DFT results

compound; symmetry; method; wavelength (dip in reflectance) [nm]; reflectance (dip in reflectance) [%]
rhombohedral Au4PdIr3La8; No. 166; DFT (r2SCAN); 480; 33
Sr4Zn3In; Pmm2; DFT (r2SCAN); 570; 46
tetragonal Ta5Sr2O9; No. 123; DFT (r2SCAN); 550; 25
trigonal NiBa2C2; No. 164; DFT (r2SCAN); 690; 33